crystal, space group, system, functional, remark, result
half-Heusler TiPtGe, F-43m, "+1% biaxial strain in the (111) plane, other dimensions held", PET-MAD-S 1.6 (machine-learned potential), without LO-TO splitting, highest optical phonon frequency at Γ 243 cm^-1
Al2NbO8Ta, Cm, -, HSE06@PBE, -, calculated min. direct gap 5.854 eV